At the DFT-HSE06 level, substitutional Ga on an Al site near the amorphous Al2O3/amorphous InGaZnO4 interface (d = 0.3 Å from interface 1 into a-InGaZnO4, local coordination 5 × O) (remark: one site in one model; shallow levels aren't counted) shows a stable charge state across the a-InGaZnO4 band gap of 0.00 e.
According to TASK, O-vacancy defect near the interface of an amorphous SiO2 film on amorphous InGaZnO4 (d = 1.5 Å from interface 2 into a-SiO2, local coordination 2 × Si) (remark: one site in one model; shallow levels aren't counted; includes a wider rearrangement of the stack) has a stable charge state across the a-InGaZnO4 band gap of 2 e.
According to DFT-HSE06, O-vacancy defect near the interface of an amorphous HfO2 film on amorphous InGaZnO4 (site with 1 Ga, 2 In and 1 Zn neighbors in amorphous InGaZnO4, 6.4 Å away from interface 1) (remark: one site in one model; shallow levels aren't counted; the defect moves or rebonds away from this site; a lower structure may be missing) has a stable charge state across the a-InGaZnO4 band gap of 2 e.